Compound, Space group, System, Method, Remark, Result
ordered In0.5Sc0.5N, P-3m1, keeping the GaScN2 lattice, r2SCAN+rVV10, -, bulk modulus 288 GPa
Pt3ZnSb2, Cmcm, -, DFT-r2SCAN, -, density 12.76 g/cm³; mean distance to the nearest neighbour 2.666 Å; lattice constant a 12.13 Å; lattice constant b 6.988 Å; lattice constant c 5.492 Å; mean distance from the Zn site to its 6 nearest neighbours 2.682 Å
ordered Hg0.4Zn0.6S0.8Te0.2, R3m, -, DFT (LDA), -, volume 22 Å³/atom
Hf2NbS5Te, Cm, -1.5% axial strain along [100] at fixed cross-section, rev-vdW-DF2, -, "density of states within about 0.2 eV of the Fermi level 0.388 states/eV per atom; energy relative to the unstrained cell 2.218 meV/atom; uniaxial stress, positive in tension -1.987 GPa"
intermetallic PtPd2Al, Fmmm, -, DFT-r2SCAN, -, density of states within about 0.2 eV of the Fermi level 0.555 states/eV per atom
In4GaP4Sb, R3m, -, PET-MAD-S 1.6 (machine-learned potential), without LO-TO splitting, highest zone-center phonon 356 cm-1
intermetallic Ni7CuIn4, P-6m2, -, MACE-MPA-0 (machine-learned potential), without LO-TO splitting, highest zone-center phonon 225 cm-1
intermetallic V7Zn, I4/mmm, -, DFT-PBEsol, -, bulk modulus 186 GPa